Calculated properties

According to r2SCAN+U, Fe3F8·2H2O (P-1) has a magnetization M of 0.2 μB/atom. According to DFT-r2SCAN, Zr4Zn2C (Fd-3m) has a magnetization M of 0.1 μB/atom. According to DFT-r2SCAN, ScMnCe2S6 (R3) has a magnetization M of 0.6 μB/atom. According to DFT-r2SCAN, Co6Hf3Si2 (Im-3m) has a magnetization M of 0.4 μB/atom. According to DFT-r2SCAN, Zr10VBi5 (I422) has a magnetization M of 0.0 μB/atom. At the DFT-r2SCAN level, CuRh2 (P-3m1) shows a magnetization M of 0.0 μB/atom. At the DFT-r2SCAN level, Ga3Co4Ge (P4/mmm) shows a magnetization M of 0.2 μB/atom. At the r2SCAN+U+rVV10 level, CsCaMn2Br8 (P-3) shows a magnetization M of 0.8 μB/atom.